Simulation summary

formula, space group, case, theory, Monte Carlo electron mobility along the field at 600 K [cm² V⁻¹ s⁻¹]
BeSiP2, I-42d, "bands: hse06, direction: fastest, kelvin: 600, field: 100, length: 50", ensemble Monte Carlo (on r²SCAN's valleys corrected by HSE06), 200